DFT results

| compound | space group | case | functional | result |
|---|---|---|---|---|
| PtAg3 | Pm-3m | +3.6% shear strain between [001] and [110] | optB86b-vdW | density of states within about 0.2 eV of the Fermi level 0.269 states/eV per atom; mean Fermi velocity 8.911 10⁵ m/s; energy relative to the unstrained cell 3.701 meV/atom; shear stress 2.148 GPa |
| MoSi$_{4}$C$_{5}$ | R3m, rhombohedral | ε$_{biax}$ = +1% in the (0001) plane, all other strains zero | GFN1-xTB (tight binding) | density of states within about 0.2 eV of the Fermi level 0.161 states/eV per atom |
| YSc$_{2}$Pd$_{3}$ | P4/mmm, tetragonal | at 5 gigapascals | AM05 | density of states within about 0.2 eV of the Fermi level 0.672 states/eV per atom |
| SrTiH$_{4}$ | R$\bar{3}$m, rhombohedral | at 4 gigapascals | r2SCAN+SOC | density of states within about 0.2 eV of the Fermi level 0.312 states/eV per atom |